DFT results

When the VSe₂/monolayer PdSe₂ contact is calculated with r2SCAN+rVV10 with HSE06 band edges (remark: this method failed a lab check: a barrier's change between two contacts, against spectra), the electron barrier is 1.454 eV and the hole barrier is 0.791 eV.
We ran r2SCAN with HSE06 band edges on V₂AlC in contact with AlGaN₂ (0001) (remark: this method failed its lab check) and found that its electron barrier is 0.91 eV and its hole barrier is 3.27 eV.
When ZrGe in contact with InP (110) is calculated with r2SCAN with HSE06 band edges (remark: this method failed its lab check), the electron barrier is 0.30 eV and the hole barrier is 1.03 eV.
We ran r2SCAN+rVV10 with HSE06 band edges on the SnO₂ (110)/Na (110) interface and found that its electron barrier is -0.78 eV.
We ran r2SCAN+rVV10 with HSE06 band edges on monolayer h-BN on Zr(0001) and found that its electron barrier is 1.822 eV and its hole barrier is 3.799 eV.
When TaN in contact with Si (111) is calculated with r2SCAN with HSE06 band edges (remark: this method failed its lab check), the electron barrier is 0.62 eV and the hole barrier is 0.50 eV.
When the ThN (100) [Fm3̄m]/Mg₄Nb₂O₉ (0001) [P3̄c1] contact is calculated with r2SCAN+rVV10 with HSE06 band edges (remark: this method failed a lab check: a barrier's change between two metals on one substrate), the electron barrier is 1.04 eV and the hole barrier is 4.21 eV.
We ran r2SCAN with HSE06 band edges on Ni2Si on Si(110), with segregated Sn (remark: this method failed its lab check) and found that its electron barrier is 0.36 eV and its hole barrier is 0.76 eV.
We ran r2SCAN+rVV10 with HSE06 band edges on Fe(110) on SiO2(100) (rutile structure) and found that its electron barrier is 3.65 eV.
When the Ni₂B (101) [I4/mcm]/Ca₃AsN (100) [Pnma] contact is calculated with r2SCAN+rVV10 with HSE06 band edges (remark: this method failed a lab check: a barrier's change between two metals on one substrate), the electron barrier is 1.24 eV and the hole barrier is 0.39 eV.
When amorphous B2Ge2O7 on 4H-SiC is calculated with r2SCAN with hybrid band edges (remark: a learned potential made the glass; this method failed a lab check: barrier for electrons), the electron barrier is 1.655 eV.
We ran r2SCAN with HSE06 band edges on ScIr₂ in contact with Si (111) (remark: this method failed its lab check) and found that its electron barrier is 0.64 eV and its hole barrier is 0.48 eV.